crystal	space group	case	functional	remark	surface energy [J/m²]
CdAlSbSe(01$\bar{1}$8) surface	R3m, #160	-	r2SCAN meta-GGA	-	0.52
Sr4V4O11	Pm	(021) surface	r2SCAN meta-GGA	-	0.98
trirutile-type NiSb$_2$O$_6$(100) surface	-	-	r2SCAN meta-GGA	-	1.48
Ba$_2$SiSe$_4$(001) surface	P2$_1$/m, #11	-	r2SCAN meta-GGA	-	0.36
Mg$_2$Ni$_3$Zn(11$\bar{2}$3) surface	P6$_3$/mmc, #194	non-spin-polarized	r2SCAN meta-GGA	-	1.65
Ag2Ga2TeS3	C2	(20-1) surface	r2SCAN meta-GGA	-	0.37
ScAlSi	P-62m	(20-21) surface	r2SCAN meta-GGA	-	1.24
BiInO2	P21/m	(100) surface	r²SCAN+rVV10	-	0.78
AlAsO$_3$(010) surface	Pnma, #62	-	r2SCAN meta-GGA	-	0.17
Sc3TiNi4	P4/mmm	(110) surface, no spin	r2SCAN meta-GGA	-	1.49
chalcopyrite MgSnAs$_2$(100) surface	-	-	r²SCAN+rVV10	-	0.84
MgFe2Mo2O8Cl2	C2/m	(001) surface	r2SCAN meta-GGA	-	0.37
Sc$_2$InN(20$\bar{2}$1) surface	P6$_3$/mmc, #194	-	r2SCAN meta-GGA	-	1.30
RbO3	P21/c	(001) surface	r2SCAN meta-GGA	may be polar	0.09
AgCuZnSnTe$_4$(114) surface	I$\bar{4}$, #82	-	r²SCAN+rVV10	-	0.51
AgCu2SbS4	I-42m	(001) surface	r²SCAN+rVV10	-	0.49
C14 Ta$_2$Ni$_3$Si(20$\bar{2}$3) surface	-	-	r2SCAN meta-GGA	-	2.82
ZrSnSe4	P-3m1	(10-16) surface	r2SCAN meta-GGA	-	0.26
Fe4Ni3	P-1	(012) surface	r2SCAN meta-GGA	-	2.45
Nb$_2$C(011) surface	Pnma, #62	-	r2SCAN meta-GGA	-	2.73
Ba$_3$In$_2$P$_4$(100) surface	C2/c, #15	-	r²SCAN+rVV10	-	0.62
SrCrReO$_6$(10$\bar{1}$1) surface	P312, #149	-	r2SCAN meta-GGA	may be polar	0.82
Pt$_4$B$_3$(100) surface	C2/c, #15	-	r2SCAN meta-GGA	-	1.18
Mn$_{14}$FeGa(110) surface	Cmmm, #65	-	r2SCAN meta-GGA	-	1.69